Calculated properties

compound & symmetry & theory & result \\
\hline
Ni$_{3}$Pt$_{2}$B$_{2}$ & C2/c, #15 & DFT (r2SCAN) & avg. imaginary dielectric constant from band-to-band transitions (800–2500 nm) 56.1; mean absorption cross section per unit volume of a small sphere in water at wavelengths from 700 to 1350 nm 4.3 μm² per μm³; mean absorption cross section per unit volume of a small sphere in water at wavelengths from 400 to 700 nm 17.5 μm² per μm³ \\
Li$_{2}$CdSnS$_{4}$ & Pmn2$_{1}$, #31 & r2SCAN+rVV10 & phonon thermal conductivity κ$_{ph}$ in the direction where it is highest, from the Boltzmann equation with r2SCAN at 300 K 7.48 W/m·K \\